Calculations on GeSb2S4 in R3m with rev-vdW-DF2 yield a cell parameter a of 3.864 Å, a unit cell dimension c of 37.72 Å, a volumetric mass density of 4.539 g/cm³, an average nearest-neighbor distance of 2.661 Å, a shortest S–neighbor distance in the first coordination shell of 2.527 Å and a largest S–ligand distance in the first coordination shell of 2.915 Å.

Calculations on tetragonal Bi2Pd with rev-vdW-DF2 yield a cell parameter a of 3.402 Å, a unit cell dimension c of 12.86 Å, a volumetric mass density of 11.70 g/cm³ and an average nearest-neighbor distance of 2.981 Å. Measurements on it find a = 3.362, c = 12.983 Å (β) and a density of 11.87 g/cm³ (β, X-ray density).

Calculations on Nb2CSi in No. 166 with GGA-PBEsol yield a cell parameter a of 3.143 Å, a unit cell dimension c of 19.52 Å, a volumetric mass density of 6.737 g/cm³ and an average nearest-neighbor distance of 2.313 Å.

Calculations on BaAg2TiSe4 in No. 23 (biaxially strained by -1% in the (010) plane) with GGA-PBEsol yield a cell parameter a of 6.548 Å, a cell parameter along the b axis of 7.585 Å, a unit cell dimension c of 8.303 Å, a volumetric mass density of 5.773 g/cm³, an average nearest-neighbor distance of 2.551 Å and a shortest Se–neighbor distance in the first coordination shell of 2.398 Å.

With PBE+D3(BJ), we obtain for MoSeTe in P21/m (-1.6% biaxial strain in the (001) plane) a cell parameter a of 6.189 Å, a cell parameter along the b axis of 3.232 Å, a unit cell dimension c of 13.44 Å, a volumetric mass density of 7.571 g/cm³, an average nearest-neighbor distance of 2.599 Å and a shortest Mo–neighbor distance in the first coordination shell of 2.492 Å.

Calculations on SnZnO2 in No. 99 with rev-vdW-DF2 yield a cell parameter a of 3.925 Å, a unit cell dimension c of 13.35 Å, a volumetric mass density of 5.233 g/cm³ and an average nearest-neighbor distance of 2.118 Å.

With r2SCAN meta-GGA, we obtain for lithium fluoride (10 GPa) a cell parameter a of 3.848 Å, a volumetric mass density of 3.025 g/cm³, an average nearest-neighbor distance of 1.924 Å, a shortest F–neighbor distance in the first coordination shell of 1.924 Å, a largest F–ligand distance in the first coordination shell of 1.924 Å and a volume change of -9.568 %. Experimentally, LiF (Fm-3m) at ambient pressure has a = 4.02 Å. Experimentally, LiF (cubic, Fm-3m) at ambient pressure has a density of 2.64 g/cm³ (298 K).

Calculations on MoFe2Al in No. 139 with GGA-PBEsol yield a cell parameter a of 4.138 Å, a unit cell dimension c of 5.691 Å, a volumetric mass density of 7.996 g/cm³, an average nearest-neighbor distance of 2.511 Å, a shortest Fe–neighbor distance in the first coordination shell of 2.511 Å and a largest Fe–ligand distance in the first coordination shell of 2.511 Å.

Calculations on skutterudite cobalt triarsenide in No. 204 with r2SCAN meta-GGA yield a cell parameter a of 8.196 Å, a volumetric mass density of 6.845 g/cm³, an average nearest-neighbor distance of 2.329 Å, a shortest As–neighbor distance in the first coordination shell of 2.329 Å and a largest As–ligand distance in the first coordination shell of 2.597 Å. When it is measured, a = 8.206 Å (skutterudite, 298 K) and the density is 6.73 g/cm³ (skutterudite).

With r2SCAN+D3(BJ), we obtain for hydrogen chloride in No. 107 (2 GPa) (remark: doubtful) a cell parameter a of 3.613 Å and a volume change of -15.76 %.

Calculations on InGa4AlN6 in No. 156 (-2% uniaxial strain parallel to [0001]) with GGA-PBEsol yield a cell parameter a of 3.237 Å, a unit cell dimension c of 15.52 Å, a volumetric mass density of 5.954 g/cm³, an average nearest-neighbor distance of 1.931 Å, a shortest Al–neighbor distance in the first coordination shell of 1.875 Å and a largest Al–ligand distance in the first coordination shell of 1.942 Å.

Calculations on CrFeB2 in No. 109 (+2% uniaxial strain parallel to [110]) with GGA-PBE yield a cell parameter a of 2.957 Å, a unit cell dimension c of 15.27 Å, a volumetric mass density of 6.443 g/cm³, an average nearest-neighbor distance of 1.975 Å, a shortest Fe–neighbor distance in the first coordination shell of 2.144 Å and a largest Fe–ligand distance in the first coordination shell of 2.214 Å.

Calculations on ordered Sn1.5GeSi0.5N4 in No. 6 (biaxially strained by +2% in the (001) plane) with r2SCAN meta-GGA yield a cell parameter a of 8.534 Å, a cell parameter along the b axis of 3.280 Å, a unit cell dimension c of 8.352 Å, a volumetric mass density of 5.292 g/cm³, an average nearest-neighbor distance of 1.870 Å and a shortest N–neighbor distance in the first coordination shell of 1.731 Å.

Calculations on HfTiO4 in I-4m2 (at 3 GPa) with GGA-PBEsol yield a cell parameter a of 3.866 Å, a unit cell dimension c of 9.933 Å, a volumetric mass density of 6.496 g/cm³, an average nearest-neighbor distance of 1.968 Å, a shortest Ti–neighbor distance in the first coordination shell of 1.958 Å and a largest Ti–ligand distance in the first coordination shell of 1.966 Å. As measured, HfTiO4 (Pbcn) at ambient pressure has a density of 7.21 g/cm³.

With PBE+D3(BJ), we obtain for β-antimony(III) telluride a cell parameter a of 15.15 Å, a cell parameter along the b axis of 4.242 Å, a unit cell dimension c of 9.627 Å, a volumetric mass density of 6.745 g/cm³, an average nearest-neighbor distance of 2.895 Å and an interaxial angle β in the conventional cell of 94.64 °. In experiments on Sb2Te3 (rhombohedral, R-3m), the density is 6.5 g/cm³.

Calculations on Ru4GeSi3 in P21 (at 10 GPa) with GGA-PBE yield a cell parameter a of 6.625 Å, a cell parameter along the b axis of 4.706 Å, a unit cell dimension c of 6.683 Å, a volumetric mass density of 8.945 g/cm³, an average nearest-neighbor distance of 2.392 Å and a ⟨d⟩ from the Ru site to its 13 NNs of 2.692 Å.